We ran PBE on B6AlInP4As4 (space group P1) (remark: doubtful: it includes the strain energy of another functional's geometry) and found that its formation energy referenced to the Cm phases of B3AlP2As2 and B3InP2As2 is 9.782 meV atom⁻¹.